DFT results

1. Pt4NiPdSi3 (No. 6): PBE mean density of states in a window of roughly ±0.4 eV centred on E_F 0.234 states/eV per atom, alloy formation enthalpy from the Amm2 parent compounds Pt4Pd2Si3 and Pt4Ni2Si3 -7.684 meV per atom
2. Ta2W3Ge2Si8 (No. 42), Ga substituting for Ge (Ga(Ge)), x_Ga = 25%: r2SCAN mean density of states in a window of roughly ±0.4 eV centred on E_F 0.243 states/eV per atom